Computed values

tetragonal CrRuPd6 [P4/mmm]; optB86b-vdW; density of electronic states g(E) within roughly 0.2 eV on either side of the Fermi level: 1.567 states/eV per atom; spin polarization near the Fermi level: 8.09 %; maximum atom-resolved spin moment: 3.057 Bohr magnetons
orthorhombic RuPd4PtSi3 [Amm2]; N12; density of electronic states g(E) within roughly 0.2 eV on either side of the Fermi level: 0.416 states/eV per atom
Sn2ZrSe4Te2 [P-3m1]; HSE06+D3(BJ); density of electronic states g(E) within roughly 0.2 eV on either side of the Fermi level: 0.099 states/eV per atom
Nb3Ru4In [R-3m], +1.5% biaxial strain in the (0001) plane; PBEsol; density of electronic states g(E) within roughly 0.2 eV on either side of the Fermi level: 1.075 states/eV per atom; elastic strain energy: 8.033 meV per atom; avg. in-plane stress (+ = tension): 5.233 GPa
tetragonal In5SbAs4 [I4/mmm], at p = 2 GPa; PBEsol; density of electronic states g(E) within roughly 0.2 eV on either side of the Fermi level: 0.529 states/eV per atom
trigonal Si4GeSn3 [P3m1], +0.8% biaxial strain parallel to (0001); N12; density of electronic states g(E) within roughly 0.2 eV on either side of the Fermi level: 0.028 states/eV per atom; elastic strain energy: 1.403 meV per atom; avg. in-plane stress (+ = tension): 1.214 GPa
tetragonal Co6ZnGe [P4/mmm], moments aligned ferromagnetically; r2SCAN; density of electronic states g(E) within roughly 0.2 eV on either side of the Fermi level: 0.557 states/eV per atom; spin polarization near the Fermi level: -45.62 %; maximum atom-resolved spin moment: 2.171 Bohr magnetons
Ni5Co2Sn [I4/mmm]; PBEsol; density of electronic states g(E) within roughly 0.2 eV on either side of the Fermi level: 1.016 states/eV per atom; spin polarization near the Fermi level: -50.95 %; Hill shear modulus: 87.46 GPa; Hill Young's modulus EH: 229.6 GPa; single-crystal elastic constant C11: 283.9 GPa; single-crystal elastic constant C12: 160.3 GPa
hexagonal Y3AuZn2Al3 [P-62m], keeping the Y3NiZn2Al3 lattice; MS-B86bl; density of electronic states g(E) within roughly 0.2 eV on either side of the Fermi level: 0.447 states/eV per atom
orthorhombic Lu2NiIrAl4 [Amm2], +3% biaxial (010) strain at constant perpendicular cell length; r2SCAN; density of electronic states g(E) within roughly 0.2 eV on either side of the Fermi level: 0.460 states/eV per atom; elastic strain energy: 20.15 meV per atom; avg. in-plane stress (+ = tension): 6.061 GPa
cubic Te [Pm-3m], at p = 1.5 GPa; GW (G0W0 from PBEsol); density of electronic states g(E) within roughly 0.2 eV on either side of the Fermi level: 0.540 states/eV per atom; Fermi velocity averaged over the Fermi surface: 16.10 10⁵ m/s
YSi2 [P6/mmm], -2% uniaxial strain along [0001]; PBEsol; density of electronic states g(E) within roughly 0.2 eV on either side of the Fermi level: 0.580 states/eV per atom; Fermi velocity averaged over the Fermi surface: 6.837 10⁵ m/s; elastic strain energy: 3.044 meV per atom; uniaxial stress (+ tensile, − compressive): -2.576 GPa
ZrNbV2Ge2 [P4mm]; v2-sregTM; density of electronic states g(E) within roughly 0.2 eV on either side of the Fermi level: 0.430 states/eV per atom
tetragonal Ce2HfN2S2 [I4/mmm]; PBEsol; density of electronic states g(E) within roughly 0.2 eV on either side of the Fermi level: 1.910 states/eV per atom; spin polarization near the Fermi level: 90.01 %; maximum atom-resolved spin moment: 0.875 Bohr magnetons
hexagonal TaTiSi [P-62m]; LAK; density of electronic states g(E) within roughly 0.2 eV on either side of the Fermi level: 0.722 states/eV per atom
C2Si3 [Imma], at 4.5 GPa; PBEsol (remark: doubtful); density of electronic states g(E) within roughly 0.2 eV on either side of the Fermi level: 0.270 states/eV per atom